Computed values

r2SCAN shifted to the HSE06 gap gives Tl₈HfMo₆O₂₄ (C2/m, #12) a static refractive index n(0) of 2.10, an ε∞ of 4.41, a refractive index at 589 nm of 2.17, a long-wavelength birefringence of 0.027, a birefringence (λ = 589 nm) of 0.030 and an Abbe value of 23.

r2SCAN shifted to the HSE06 gap + spin-orbit coupling predicts that TlUO3Cl (P21/m) has a static refractive index n(0) of 2.04, an ε∞ of 4.16, a refractive index at 589 nm of 2.11, a long-wavelength birefringence of 0.095, a birefringence (λ = 589 nm) of 0.118 and an Abbe value of 17.

r2SCAN+rVV10 shifted to the HSE06 gap gives K₄Ce₃ScS₈ (R3̄m, #166) a static refractive index n(0) of 2.04, an ε∞ of 4.15, a refractive index at 589 nm of 2.10, a long-wavelength birefringence of 0.113, a birefringence (λ = 589 nm) of 0.138 and a direct absorption onset at α = 1 μm⁻¹ of 2.86 eV.

r2SCAN+rVV10 shifted to the HSE06 gap gives Ra2Ca2Bi2S (I4/mmm) a static refractive index n(0) of 3.07, an ε∞ of 9.43, a refractive index at 589 nm of 3.76, a long-wavelength birefringence of 0.139, a birefringence (λ = 589 nm) of 0.032 and a direct absorption onset at α = 1 μm⁻¹ of 1.04 eV.